Simulation summary

Within DFT-PBEsol, bcc Fe is found to have a density of states within about 0.2 eV of the Fermi level of 0.967 states/eV per atom, a mean Fermi velocity of 3.987 10⁵ m/s, a spin polarisation near the Fermi level of 47.15 % and a largest spin moment on one atom of 2.205 μB. As measured, Fe (Im-3m) has an ordered moment of 2.22 μB (bcc, for Fe, polarised neutron diffraction).